Calculated properties

We ran r2SCAN+D3(BJ)-ATM on a (010)-oriented monoclinic In4AlGaAs6 surface [#8] (t_film = 18.9 Å) and found that its IP is 5.1 eV. When a 2D form of InGa2Se3 is calculated with GGA-PBEsol, the IP is 5.6 eV. We ran GGA-PBEsol on a neutral native gallium interstitial in trigonal In3GaP2As2 [#156] (32-atom cell, chemical potentials of the pure elements) (remark: doubtful) and found that its E_form is 1.7 eV. We ran r²SCAN on a neutral niobium monovacancy in orthorhombic ordered Ta0.75Nb0.25N [#35] (32-atom cell, chemical potentials of the pure elements) and found that its E_form is 3.9 eV. When hexagonal BaAlSi [#187] is calculated with GGA-PBEsol, the near-Fermi-level density of states (DOS, window half-width ≈ 0.4 eV) is 0.542 states/eV per atom. When a thin film exposing the (311) face of Au (approximately 9 Å thick) is calculated with GGA-PBE, the near-Fermi-level density of states (DOS, window half-width ≈ 0.2 eV) is 0.320 states/eV per atom. We ran PBE+D3(BJ) on the (100) surface of Ag2IBr [P4/nmm] (4.3 Å film) (remark: doubtful: it includes the strain energy of another functional's geometry) and found that its surface energy γ is 0.3 J m-2. When triclinic Zn3Hg3S4Se2 [#1] is calculated with GGA-PBEsol, the heat of formation is -0.5 eV atom⁻¹.